Formula; Case; Theory; Remark; Mean phonon-defect scattering rate from the mass change alone (2 THz) [ns⁻¹]; Mean phonon-defect scattering rate from the mass change alone (3 THz) [ns⁻¹]; Mean phonon-defect scattering rate from the mass change alone (4 THz) [ns⁻¹]; Mean phonon-defect scattering rate from the mass change alone (6 THz) [ns⁻¹]; Mean phonon-defect scattering rate from the mass change alone (8 THz) [ns⁻¹]; Mean phonon-defect scattering rate from the mass change alone (12 THz) [ns⁻¹]
4H-SiC; Er substituting for C, polytype 4H, site C(k), defect charge +2, unpaired electrons: 1, Er off-site after relaxation, defect density 1e20 cm^-3, scattering by free carriers excluded; r2SCAN + T-matrix and Boltzmann transport; "this method missed its lab check on dopants that give free carriers; leaves out scattering by the defect's spin or reorientation"; 3.3; 36; 480; 170; 66; 79